Simulation summary

At the HSEsol level, rhombohedral ordered Mg₁₂InTe₆.₅Se₆.₅ (R3) shows an atomic volume of 29.6 Å³/atom.